formula  space group  system  functional  result
VNi  P2₁/m, monoclinic  uniaxially strained by -1.6% along [010]  MEAM (force field)  energy relative to the unstrained cell 2.802 meV/atom; uniaxial stress, positive in tension -4.494 GPa
La2AsSe  P4/mmm  -  N12  lowest optical phonon at the zone centre (negative if imaginary) 87.73 cm⁻¹